compound, theory, work of separation [J m-2], minimum interfacial distance [Å], work function difference (film minus the substrate) [eV]
Pm-3m RuAl(110) on Fm-3m ErSb(100), r²SCAN+rVV10, 2.46, 2.60, 0.700